GeSb2SeTe3 (R3m) was studied in LDA, where its G_VRH equals 28.93 GPa, its Hill Young's modulus E_H equals 71.54 GPa, its elastic modulus C11 equals 93.32 GPa, its elastic modulus C12 equals 24.43 GPa, its elastic modulus C13 equals 30.22 GPa and its elastic modulus C33 equals 58.25 GPa.